r2SCAN+rVV10 with PBEsol's Born charges and ε∞ run on (La, W) co-doped rutile TiO2 with 2 La and 1 W on Ti sites in 8 formula units, lowest-energy arrangement identified, unstressed, P1, a ≤ b in the ideal rutile setting, single-domain constant-strain response at 0 K (remark: this method missed its lab check; the rutile cell is partly reconstructed; undoped rutile TiO2 comes out much too soft) finished: smallest eigenvalue of the static dielectric tensor = 15.2, intermediate principal component of the diagonalized static dielectric tensor = 21.4, largest principal component of the total (electronic + ionic) static dielectric tensor = 44.3
r2SCAN run on B2 AgZn (remark: not checked against measurements) finished: open-sheet share of the Fermi surface area = 86 %, S_h,closed/S_FS (area ratio, closed hole pockets to total Fermi surface) = 14 %
r2SCAN+rVV10 run on acetic acid adsorbed on hydroxylated bixbyite Y2O3(111), with 3.1 bridging OH per nm², 0.52 intact molecules per nm² (remark: not checked against measurements; at best metastable, as a reacted form is lower in r2SCAN+rVV10) finished: adsorption energy, negative when adsorption is favourable = -1.50 eV
r2SCAN run on wurtzite gallium(III) nitride, vacancy-silicon pair (VN–SiGa), total magnetic moment 1 μB for q = +1 and 0 μB for q = 0 (remark: a lower electronic state was found; the pair isn't bound at some charges; such energies were too low in their lab check) finished: vertical photoionization energy for electron emission from charge state 0 = 1.01 eV, vertical optical emission energy, defect to valence band, charge 0 before capture = 1.35 eV
B2GP-PLYP-D3(BJ)//ωB97X-D3(BJ) run on electron ionization of gaseous BBr3(CO) with neutral loss of BBr3 to leave CO⁺ and 2 free electrons (remark: not checked against measurements) finished: thermochemical threshold E_th(0 K) = 14.08 eV
ωB97X-D3(BJ) run on gaseous HfCl3(acac)⁻, doublet, anion of: (acetylacetonato)trichlorohafnium finished: Hirshfeld spin population on the acetylacetonato ligand = 0.91
HSE06-D3(BJ)//r2SCAN+rVV10 run on bare anatase TiO2(101), reaction Ti* + 4 HCOOH(g) → Ti vacancy holding 4 H + Ti(HCOO)4(g) at a top Ti atom (originally bonded to 5 O), 1.55 nm² cell (remark: r2SCAN+rVV10 missed its lab check on which materials etch; the last uptake includes an O atom's return to its site) finished: overall ΔE per removed atom = 0.00 eV
RPBE run on coherent epitaxial Ru film on Nb(110) (remark: the same calculation in r2SCAN+rVV10 missed its lab check on wetting) finished: energy per atom to add ML 1, referenced to strain-free bulk metal (negative if wetting) = 0.00 eV, differential formation energy per atom of monolayer 2 (reference: unstrained bulk metal) = 0.75 eV, differential formation energy per atom of monolayer 3 (reference: unstrained bulk metal) = 0.38 eV, Δγ = (E_ML/sub − E_sub − N E_bulk)/A = -0.01 J/m^2, cohesive energy per atom of the first monolayer on the substrate, including film–substrate bonding, vs. free atoms (positive = bound) = 5.98 eV, burial energy per atom of the first monolayer, below the substrate's top layer = -0.04 eV
r2SCAN+rVV10 run on monoclinic ZrO2, space group P21/c, doped with magnesium (6.25% of cation sites) and containing 3.12% compensating oxygen vacancies, -2% biaxial strain relative to the polar phase's (001) plane, lowest-energy orientation for this phase, one Zr30Mg2O62 SQS cell finished: mass density = 5.766 g/cc, effective polar phonon frequency = 363 cm-1
r2SCAN+rVV10 run on pyrrole adsorbed on bare α-Al2O3(0001), coverage 0.73 per nm², intact finished: shortest adsorbate–surface C–Al distance = 2.23 Å, largest C-C bond length change upon adsorption = 0.024 Å, largest-magnitude change in C-N bond length on adsorption (signed) = -0.019 Å, largest-magnitude change in N-H bond length on adsorption (signed) = 0.011 Å
optB88-vdW//rev-vdW-DF2 run on splitting of CCCHCH(O)O* into co-products CHCC* and HCOO* on the (110) face of tungsten (remark: not checked against measurements) finished: reaction energy E_rxn, non-interacting separate adsorbates = 0.22 eV
B2GP-PLYP-D3(BJ)//ωB97X-D3(BJ) run on dissociative ionization of gas-phase MoO2I2 by electron impact to give MoOI2⁺ + O + 2e⁻ (remark: not checked against measurements) finished: thermochemical threshold E_th(0 K) = 14.70 eV
RPBE//rev-vdW-DF2 run on the reaction Mo(PhEt)2* + O* → Mo(cyclo[C(CHCH3)CHCHCHCHCH])(PhEt)* + OH* on Mo(110) precovered with 9.1 O per nm², 1.75 nm² cell, PhEt: ethylbenzene (remark: includes a transfer of charge that depends on the cell, and is probably overstated) finished: activation energy relative to the separately adsorbed reactants = 3.51 eV
PBE0-D3(BJ)/SMD//B3LYP-D4 with no outer waters run on aqueous conversion of [TaOCl(OH)3(H2O)]⁻ (distorted octahedral, singlet) to [TaOCl(OH)3]⁻ (square pyramidal, singlet), reaction balanced with liquid water (remark: not checked against measurements) finished: ΔG⦵ at 25 °C = -3.2 kJ mol⁻¹
r2SCAN+rVV10 run on Te substituting for S in free-standing monolayer 2H-MoS2 (remark: not checked against measurements) finished: ΔH_f for q = 0 with solid Te and α-S as reservoirs = 1.13 eV
HSE06 on r2SCAN geometries run on amorphous In-Ga-O with In:Ga = 3:1, In atom (bonded to 6 O; 3.17 Å from the defect) at interstitial H (charge +1; as a hydroxyl; nearest metals In at 2.6 Å, In at 2.7 Å, In at 2.8 Å, In at 2.9 Å and In at 3.0 Å) (remark: such values missed their lab check, which had only other elements; a learned potential made the glass; includes a lasting rearrangement of the glass) finished: quadrupole coupling constant C_Q of ¹¹⁵In = 185 MHz
rev-vdW-DF2 run on surface reaction MoF6(ads) → MoF5(ads) + F(ads) on the Mo/N-terminated (001) plane of β-Mo2N (remark: this method puts whole depositions too far uphill) finished: reaction energy E_rxn, non-interacting separate adsorbates = -2.26 eV
r2SCAN+rVV10 run on single Li atom on freestanding pristine monolayer 1T-SnS2 (remark: not checked against measurements) finished: through-plane migration barrier across the sheet from the landing site = 3.02 eV
r2SCAN run on amorphous In-Ga-O with In:Ga = 1:5, In atom (bonded to 5 O at 2.06 to 2.41 Å), quenched, defect-free, sample ID 1 (remark: such values missed their lab check, which had only other elements; a learned potential made the glass; the sign means little, as η is near 1) finished: quadrupole coupling constant C_Q of ¹¹⁵In = -129 MHz, quadrupolar asymmetry = 0.99
ωB97X-D3(BJ) run on gaseous GaBr3(SMe2)⁺, doublet, cation of: tribromo(dimethyl sulfide)gallium finished: minimum center–ligand bond length r(Ga–Br) = 2.227 Å, max. central atom-ligand distance d(Ga-Br) = 2.371 Å, distance between Ga and S = 2.314 Å, min ∠Br-Ga-Br = 75 deg, largest bromine–gallium–bromine bond angle = 126 deg, smallest angle between Ga–Br and Ga–S bonds at the same Ga atom = 107 deg
r2SCAN+rVV10 run on monoclinic Hf0.5Zr0.5O2, space group P21/c, doped with lanthanum (6.25% of cation sites) and containing 1.56% compensating oxygen vacancies, +1% biaxial strain relative to the polar phase's (001) plane, lowest-energy orientation for this phase, one Hf15Zr15La2O63 SQS cell finished: effective coordination number of O = 3.4, mean bond length around O = 2.148 Å
scalar-relativistic r2SCAN run on argon–mercury neutral-atom pair in isolation, lowest electronic state found, unrestricted calculation finished: N_α − N_β at R = 2.2 Å = 0.00, N_α − N_β at R = 2.4 Å = 0.00, N_α − N_β at R = 2.6 Å = 0.00, N_α − N_β at R = 2.8 Å = 0.00, N_α − N_β at R = 3 Å = 0.00, N_α − N_β at R = 3.25 Å = 0.00
ωB97M-V//ωB97X-D3(BJ) run on gas-phase dissociation ZnHEt⁺ → ZnH + C2H5⁺ (remark: not checked against measurements) finished: dissociation energy at 0 K = 2.07 eV
r2SCAN run on Sb in place of Si at the B20 CoSi(001) ∥ O-terminated α-quartz SiO2(0001) coincidence interface, lowest-energy site, one solute atom per 1.54 nm², 8:7 surface unit cell match, twist angle 0°, SiO2 strain 2.9% and 1.8% (remark: an idealized interface, with no sites tried inside the SiO2; the partner has distorted; the host has moments that may be an artifact; the interface was relaxed in a higher electronic state) finished: minimum Sb-Co distance from the solute = 2.49 Å, minimum Sb-Si distance from the solute = 2.82 Å, minimum Sb-O distance from the solute = 2.99 Å, net Bader charge of the Sb solute = 0.25 e, Hirshfeld-projected local moment on the Sb impurity atom = 0.04 μ_B, site volume of the Sb solute from Voronoi tessellation = 19.9 Å³